formula & case & method & remark & result \\
\hline
amorphous Si3N4, surface groups: 4.3 NH2/nm² + 4.3 NH/nm² & reaction N-H* + HfI4 → N-HfI3* + HI at a full inhibitor layer of butanal (bound by butanal → C4H8O*; 0.9 per nm²), 1.16 nm² cell & r2SCAN+rVV10 & one patch of a glass that a learned potential made; the slab has a lower form & reacting Hf···N separation at the transition state 2.14 Å; shorter reacting N-H distance at the transition state 1.27 Å; TS N···H distance, longer reacting contact 2.97 Å; reacting Hf···I separation at the transition state 6.22 Å; reacting H···I separation at the transition state 4.11 Å \\
bare Cu(111) & reaction [C6H6N]* + HfCpCl3 → Cl* + [C6H6N]Hf(C5H5)Cl2 (HfCpCl3 = trichloro(cyclopentadienyl)hafnium) at a full inhibitor layer of aniline (bound by aniline → C6H6N* + ½ H2; 5.4 per nm²), less one molecule per cell,, 1.48 nm² cell & r2SCAN+rVV10 & - & reacting Hf···N separation at the transition state 3.05 Å; reacting Hf···Cl separation at the transition state 2.42 Å; reacting Cl···Cu separation at the transition state 2.74 Å \\